When one Rh atom on free-standing monolayer 1H-MoS2 with a 21.8° tilt boundary of pentagons and heptagons, with S-S bonds (where it lands, in a periodic sheet of 120 atoms) is calculated with r²SCAN+rVV10 (remark: the cell has a second, opposite boundary), the highest filled level relative to the vacuum (on the atom's side) is -5.50 eV and the lowest empty level relative to the vacuum (on the atom's side) is -5.44 eV.